Calculated properties

r²SCAN run on Ba2MgAu6Si (R-3m), substitutional silver impurity at the gold site (Ag_Au), 1/18 substitution finished: density of states N(E) averaged over approximately EF ± 0.4 eV = 0.391 states/eV per atom
r²SCAN+rVV10 run on In7N2PAs4 (Imm2), neutral native phosphorus interstitial (P_i), simulation box of 28 atoms finished: theoretical HOMO-LUMO energy gap ΔEHL = 0.000 eV
SOGGA11 run on Be2Mg5ZnS8 (C2) finished: theoretical VBM–CBM gap = 3.24 eV
r²SCAN run on Co6BSn2(111) (Fm-3m), 17.2 Å thick film (remark: doubtful) finished: net spin moment = 0.76 μ_B/atom